Calculated properties

compound	space group	system	functional	remark	result
BaH2TeO2F4	#31	(100) surface, 12.3 Å thin film	PBEsol+D3(BJ)	doubtful: it includes the strain energy of another functional's geometry	surface energy 0.34 J/m2
NiAs-type MgSe	P63/mmc	neutral Mg vacancy, 36-atom cell	r²SCAN	doubtful: the moment doesn't fit the electron count, so bands are partly filled on this k-mesh	net spin moment of the cell 1.232 μB; largest spin moment on one atom 0.120 μB
Zr2Mo3Si4	P21/c	-	MGGAC	-	density of states within about 0.4 eV of the Fermi level 0.541 states/eV per atom
Fe2Al3	#139	(001) surface, 21.4 Å thin film	LDA	-	magnetic moment 0.00 μB/atom
BaGa2O4	Fd-3m	-	LDA	doubtful: it includes the strain energy of another functional's geometry	formation energy -2.20 eV/atom
SrPdAuSn2	P4/nmm	(100) surface, 7.0 Å film	r2SCAN+SOC	doubtful: it includes the strain energy of another functional's geometry	surface energy 0.79 J/m2
Y2AuCuSi2	P-6m2	(11-20) surface, 8.3 Å film	GGA-PBEsol	-	work function 3.92 eV
NiNb2S4Se2	-	two-dimensional structure	r2SCAN+SOC	-	density of states within about 0.4 eV of the Fermi level 0.176 states/eV per atom